Computed values

rev-vdW-DF2 gives an ordered monolayer of the carboxylic acid C13H23F3O2 (R-COOH → RCOO* + ½ H2, R = 12,12,12-trifluorododecyl) on unmodified tungsten (110) (4.72 molecules per nm², 1 per cell) (remark: a carboxylate has bent over, and binds through its carbon too) a number of gauche torsions along the tails, N_g of 0 per cell, an average number of molecule–surface bonds of 6 per molecule, a mean bonding distance between oxygen in the molecule and tungsten in the surface of 2.18 Å and a mean bonding distance between carbon in the molecule and tungsten in the surface of 2.46 Å. GGA-PBEsol predicts that the band of the antisymmetric Hf-Cl stretch of Cl bonded to Hf (one mode per cell) at the reacting site before the step O-HfCl3* + tBuOH → O-HfCl2(OtBu)* + HCl (earlier: HfCl4 binds at O-H and loses Cl as HCl) on (101)-oriented alpha-cristobalite SiO2 with 4.9 Q3 Si-OH surface sites per nm² (1.6 nm² cell) has an avg. bond length (stretching bonds) of 2.369 Å. r²SCAN gives the F-43m GaP host with magnesium incorporated at 3.12% of the gallium lattice positions (7.7×10²⁰ cm⁻³) (periodic array of neutral dopants, at the undoped r2SCAN lattice, no spin-orbit coupling) (remark: the same calculation in HSE06 missed its lab check) a calculated bandgap shift upon doping, measured between the host-like band edges of -0.010 eV. ωB97M-V//ωB97X-D3(BJ) gives the gas-phase dissociation Mg(NEtMe)2 → Mg(NEtMe) + NEtMe (remark: not checked against measurements) a BDE(0 K) of 3.05 eV. r²SCAN-D4//ωB97X-D3(BJ) predicts that gaseous Cu(acac)(thf) (name: (acetylacetonato)(tetrahydrofuran)copper) (remark: not checked against measurements) has an adiabatic ionization energy of 5.96 eV. LAK ΔSCF on r²SCAN geometries gives an O atom (of a hydroxyl; neighbours In at 2.16 Å (which has 6 O), In at 2.20 Å (6 O), In at 2.36 Å (6 O); H at 0.975 Å; 0.98 Å from the defect) at interstitial H (charge +1; as a hydroxyl; nearest metals In at 2.5 Å, Zn at 2.6 Å, In at 2.6 Å, Zn at 2.7 Å and Zn at 2.8 Å) in amorphous InGaZnO_x (In/Ga/Zn molar ratio 2/1/3) (remark: a learned potential made the glass; without the cell's charged background, about 0.2 eV higher per unit of positive charge) an O 1s BE shift vs. mean O BE of the defect-free film of 1.78 eV. r²SCAN+rVV10 predicts that the band of the up-and-down vibration of H bonded to three Ru (one mode per cell) at the reacting site after the step OMe* → H2C=O* + H* (earlier: OMe is adsorbed alone) on Ru(0001) (clean) (1.0 nm² cell) (remark: not checked against measurements; the product may have lower forms) has an infrared band strength per cell for out-of-plane polarisation of 0.1 km/mol. PBEsol on HSE06 geometries gives V_O-H_i in zircon-type ZrSiO4 (charge 0, spin 1/2, about Cs symmetry, nucleus: O with 1 Si at 1.63 Å and 2 Zr at 2.09 to 2.27 Å, 5.83 Å from the atom with the most spin) (remark: this charge is never the stable one) a Fermi contact hyperfine coupling a_iso of ¹⁷O of -13.4 MHz, a ¹⁷O anisotropic hfi parameter (A∥ − a)/2 of -0.91 MHz, a ¹⁷O quadrupole coupling constant of -2.66 MHz and a Voronoi atomic spin population ρ of 0.010 electrons. r²SCAN+rVV10 predicts that the band of the Hf-N stretch of NH bonded to two Hf and Mo (mixed with the antisymmetric Hf-O stretch of OH bonded to two Hf; bend of OH bonded to two Hf and Mo; one mode per cell) at the reacting site after the step N-H* + MoO2Cl2 → N-MoO2Cl* + HCl on aminated monoclinic HfO2(001), with 3.8 bridging NH2 and 3.8 bridging OH per nm² (1.1 nm² cell) (remark: the product may have lower forms) has an avg. bond length (stretching bonds) of 2.158 Å and a longitudinal interatomic force constant (Cartesian IFC) of the bond of 6.7 eV/Å². LAK on r²SCAN geometries gives an O atom (bonded to 3 Zn; 3.69 Å from the defect) at an O vacancy (charge 0; the missing O was bonded to 2 Ga and 1 Zn; nearest metals Zn at 1.5 Å, Ga at 1.9 Å, Ga at 2.4 Å, Ga at 2.9 Å and Zn at 3.2 Å) in amorphous Ga-Zn oxide (Ga:Zn = 1:2) (remark: such values missed their lab check; a learned potential made the glass; includes a lasting rearrangement of the glass) a ¹⁷O quadrupole coupling C_Q (eQV_zz/h) of 4.52 MHz. r²SCAN predicts that an Zr atom inserted into amorphous Ti35Al15N50 (relaxed from the largest voids, mean over sites) (remark: not checked against measurements; a learned potential made the glass; an estimate, as the glass settled further at some sites; the glass settled further at some sites) has an E_sol vs. bulk Zr of -1.20 eV. r²SCAN predicts that an O atom (bonded to 2 In and 1 Zn; 3.23 Å from the defect) at an O vacancy holding one H (charge +1; as H on metal; the missing O was bonded to 2 Ga and 1 Zn; nearest metals Ga at 1.7 Å, Ga at 1.7 Å, Zn at 2.6 Å, Ga at 3.5 Å and Zn at 3.5 Å) in amorphous In-Ga-Zn oxide (In:Ga:Zn = 2:3:1) (remark: such values missed their lab check; a learned potential made the glass; includes a lasting rearrangement of the glass) has a ¹⁷O quadrupole coupling C_Q (eQV_zz/h) of 5.28 MHz and a η_Q of 0.62. harmonic transition-state theory on RPBE//rev-vdW-DF2 gives SiH3CH3* scission to SiH2CH3* + H* on Si-terminated PtSi (011) (axis convention b < a < c) precovered by 7.6 F nm⁻² (1.58 nm² cell) (remark: the layer has a lower arrangement that the search missed; the saddle has no imaginary mode on a rigid slab; the surface itself rearranges; counts from the reactant's rearranged layer; the top may be too high, as its layer is in a higher form than the reactant's; may include a further rebuilding of the surface; any barrier to entering the layer is left out) a log10 of the reactive sticking probability at 300 °C, assuming no blocking by the layer of -13.1. DD-r²SCAN predicts that Ni on La's site in hexagonal La2O3 (P-3m1) (net spin 3 μB at charge 0 and 2 μB at charge -1) (remark: such values missed their lab check) has a 0 K emission peak width (FWHM) for capture of a CBM electron by the 0 charge state of 0.61 eV. r²SCAN predicts that an In atom (bonded to 6 O; 3.94 Å from the defect) at an O vacancy with one H 3.6 Å away (charge -1; as H on metal; the missing O was bonded to 1 In and 2 Ga; the metals nearest to the vacant site are In at 1.5 Å, Ga at 1.7 Å, In at 2.5 Å, Ga at 3.0 Å and Ga at 3.3 Å) in indium gallium oxide (amorphous, 1 In per 2 Ga) (remark: such values missed their lab check, which had only other elements; a learned potential made the glass; metals trap two of the electrons, and in HSE06 such forms are almost never as stable as charge +1) has a ¹¹⁵In quadrupolar coupling constant C_Q of 213 MHz and a η_Q of 0.80. r²SCAN+rVV10//rev-vdW-DF2 gives the decomposition of Al(C2H5)2(Cp)* into Al(C2H5)(Cp)* and C2H5* on Al/Ru-terminated RuAl(110) (remark: the same calculation in rev-vdW-DF2 missed its lab check; an adsorbate's ring lies on the surface, and has nearly left its metal; the slab's lower magnetic state isn't used) an activation energy from the adsorbed reactant of 0.17 eV. one-shot HSE06 on r²SCAN+rVV10 orbitals and geometries predicts that a (11-20) slab in vacuum with 10 cation layers cleaved from bulk wurtzite AlN (space group P6_3mc) (with 4 H2O taken up on each face per 27 Å² cell) (remark: not checked against measurements; some molecules are loosely bound and turn easily; sensitive to the arrangement of H) has an ionisation energy change ΔIE from the bare film (bulk band-edge reference, two-face average) of -0.23 eV. r²SCAN+rVV10 predicts that the reaction Si-N + H2 → Si-H + H-N of one molecule with one Si-N bond in a-SiCN:H with 21 at.% H (modeled as Si46N32C26H28) (at one 1.87 Å bond picked for a low transition state, with the attacked Si bonded to 3 N and 1 C, and the leaving N to 3 Si at angles of 108° and 133° to the bond) (remark: barely checked against measurements; the glass is a bond-switching model; this glass's gap and easiest reactions may be those of defects; probably about 0.2 eV too low, to judge by coupled cluster on molecules) has a saddle-point energy (isolated molecule + pristine glass taken as zero) of 1.19 eV and an E_a (from the molecule's lowest state next to the bond) of 0.19 eV. HSE06 at r²SCAN's lattice gives Mg_Si-Ti_Si in 4H-silicon carbide (4H polytype, charge 0, C1 symmetry, local vibrational mode: the 2nd highest of 4, mostly of atoms other than the defect's Mg, in a phonon gap) (remark: its lab check passed, but had no case like this; the ground state's spin is unsure) a harmonic wavenumber ν̃ of 675 1/cm. BEEF-vdW on rev-vdW-DF2 geometries gives an ordered monolayer of the carboxylic acid C12H22O2 (R-COOH → RCOO* + H*, R = undec-10-enyl, H* on a surface anion) on adsorbate-free rutile-type TiO2(110) (2.61 molecules per nm², 1 per cell) (remark: this kind of calculation missed its lab check; sensitive to the slab's thickness; such changes were mostly too negative) a work function change upon coating (vacuum level shift, no band bending) of -1.32 eV. r²SCAN with HSE06 band edges predicts that the Rh_Hf defect in ordered Hf0.5Zr0.5O2 (P21, #4) (an ordered alloy, in the growth that favours it most, with chemical potentials relative to the elements of -0.32 eV for Rh and -8.85 eV for Hf) (remark: not converged with the cell's size; not checked against measurements) has an E_form at the VBM (q = +3) of -0.59 eV. HSE06 on r²SCAN+rVV10 geometries predicts that Mg/Nb-substituted BaZrO3 in the perovskite structure (1 Zr-site Mg and 2 Zr-site Nb per 8 f.u.) (lowest arrangement found, stress-free, space group P4/m) (remark: not checked against measurements; its symmetry isn't settled) has a calculated VBM–CBM gap of 4.11 eV. HSE gives Ge on In's site next to Zn on In's site in bixbyite In2O3 (Ia-3) (charge +1, spin 1/2, on the In site with 6 O at a mean 2.18 Å and the In site with 6 O at a mean 2.19 Å, about C1 symmetry, nucleus: O with 1 Zn at 2.19 Å and 3 In at 2.26 to 2.43 Å, with the most spin) (remark: a lower, rearranged state exists) a Fermi contact hyperfine coupling a_iso of ¹⁷O of -48.4 MHz, a ¹⁷O anisotropic hfi parameter (A∥ − a)/2 of -102 MHz, a ¹⁷O quadrupole coupling constant of -12.1 MHz, a quadrupolar asymmetry parameter η_Q of 0.09, a Voronoi atomic spin population ρ of 0.672 electrons and a s-orbital spin population in the atom's PAW sphere of 0.011 electrons. HSE06 on r²SCAN+rVV10 geometries predicts that a bilayer of GaSe-type Ga2SSe (S-Ga-Ga-Se from the bottom) in AbbA BccB stacking (sites lettered from the bottom, anions in capitals) (remark: not checked against measurements) has a VBM with respect to the top-side vacuum level (at 0.16 of the way from Γ to M) of -6.020 eV, a proportion of the valence-band-edge state localised in layer 1 from the bottom of 63 %, a proportion of the valence-band-edge state localised in layer 2 from the bottom of 37 %, a conduction band minimum at M relative to the top vacuum level of -3.433 eV, a CBM weight on layer 1 from the bottom of 18 % and a CBM weight on layer 2 from the bottom of 82 %. r²SCAN predicts that an In atom (bonded to 5 O; 3.00 Å from the defect) at an O vacancy holding one H (charge -1; as H on metal; the missing O was bonded to 3 In; nearest metals In at 1.8 Å, In at 2.2 Å, In at 2.2 Å, In at 2.9 Å and In at 3.6 Å) in amorphous InGaZnO_x (In/Ga/Zn molar ratio 10/1/1) (remark: such values missed their lab check, which had only other elements; a learned potential made the glass; it may ionize in a larger cell; metals trap two of the electrons, and in HSE06 such forms are almost never as stable as charge +1) has a ¹¹⁵In quadrupolar coupling constant C_Q of -93 MHz and a η_Q of 0.41. CCSD(T) with measured sublimation enthalpies and rev-vdW-DF2's formation energy of the solid gives the reaction 1/2 [ScI3]2(g) + 6 SiH2I2(g) → ScSi(s) + 5 SiHI3(g) + 7/2 H2(g) a reaction enthalpy at 298 K of 1.11 eV. r²SCAN+rVV10 predicts that a neutral Ca atom on In's site in In-adatom-stabilized clean InN(0001)-(2×2) surface (1.30 nm² cell) (remark: includes a rearrangement of the surface; the polar slab has an unscreened field; the reference's carrier lies at the surface, so it depends on that one's depth) has a mean length of the Ca atom's bonds to the host (in an adatom's place) of 2.84 Å, a mean length of the Ca atom's bonds to the host (in the top atomic layer (a site that bears an adatom)) of 2.65 Å, a mean Ca–host bond length in the top atomic layer (a threefold site) of 2.31 Å and an average Ca–host bond length for Ca in the third atomic layer of 2.31 Å. PBEsol on r²SCAN geometries predicts that dissolved Mo in Pd2Si (P-62m) (rich limits set by the pure elements or spontaneous vacancies, ignoring other compounds) (remark: the same calculation in r2SCAN missed its lab check) has an equilibrium E_a for Pd-vacancy-assisted diffusion from the ground-state site, Pd-rich of 3.50 eV and an activation energy for Pd-vacancy-mediated diffusion at equilibrium under Si-rich conditions, referenced to the most stable site of 1.96 eV. DFT-LDA gives polar orthorhombic (Pca21) Hf0.5Zr0.5O2 (clamped to the polar phase's (101) plane at +3% biaxial strain, in its own lowest orientation, one quasi-random Hf16Zr16O64 cell) (remark: not checked against measurements) a shortest lattice parameter of the pseudocubic cell of 5.030 Å, a middle pseudocubic lattice parameter of 5.147 Å and a longest pseudocubic lattice constant of 5.208 Å. LAK on r²SCAN geometries gives an O atom (bonded to 3 In and 1 Zn; 2.32 Å from the defect) at an O vacancy (charge 0; the missing O was bonded to 3 In; nearest metals In at 2.3 Å, In at 2.3 Å, In at 2.4 Å, In at 2.8 Å and In at 3.2 Å) in amorphous In-Zn oxide (In:Zn = 5:1) (remark: such values missed their lab check; a learned potential made the glass; the sign means little, as η is near 1) a ¹⁷O quadrupole coupling C_Q (eQV_zz/h) of -2.81 MHz. one-shot HSE06 on r²SCAN+rVV10 orbitals and geometries gives a free-standing (111) slab of polar orthorhombic (Pca21) HfO2 with 6 cation layers (polar axis c, with 1 × (OH⁻ added on the positive face and H⁺ added on the negative face), doped with 2 Al for Hf and 1 O vacancy per 45 Å² cell, dopants in the middle layers) (remark: not checked against measurements; the doped film is only metastable; sensitive to the arrangement of H; the k-mesh can miss a band edge) an ionization potential E_vac − E_VBM at the positively polarized surface of 7.28 eV, an ionization energy of the negative polar surface of 6.58 eV, an electron affinity E_vac − E_C on the side with positive bound polarization charge of 1.74 eV, an EA (negative polar face) of 1.03 eV and a calculated VBM–CBM gap (counting any surface states) of 5.54 eV. r²SCAN gives the Mn_Al substitutional defect at the Al3Sc(111)/Ti(0001) coincidence-lattice interface (one solute atom per 0.87 nm², matched at 1:4 surface cells, rotated by 0°, Ti strained by -1.6% and -1.6%) (remark: this method missed its lab check; an idealized interface, with no sites tried inside the Ti; the conductor would break within itself first) a Rice-Wang change in work of separation per solute atom, solute on the Al3Sc fracture surface (negative if embrittling) of 0.14 eV and a ΔW_sep/A, solute on the Al3Sc fracture surface of 0.03 J m-2.